First-principles data

| Compound | System | Theory | Remark | Energy of the heaped or upright form relative to the flat-lying form [eV] |
|---|---|---|---|---|
| a 4-atom Bi cluster on monolayer MoTe2 | unreacted with the surface | rev-vdW-DF2 | the same calculation in r2SCAN+rVV10 missed its lab check | -1.50 |
| a 5-atom Mn cluster on bare Si(100), with buckled dimers (p(2×2)) | unreacted with the surface | DFT-PBEsol | the same calculation in r2SCAN+rVV10 missed its lab check; an atom lies within the surface; may include a change of the surface itself; the flat form isn't level | 0.11 |
| Nb_6 on clean RuAl(110) | no chemical reaction with the support | RPBE | the same calculation in r2SCAN+rVV10 missed its lab check | 0.73 |